Simulation summary

Crystal  Case  Theory  Energy relative to the unstrained cell [meV/atom]  Mean in-plane stress, positive in tension [GPa]
cubic yttrium trihydride  +2.4% (001) biaxial strain  PET-OMat-S (machine-learned potential)  1.888  1.570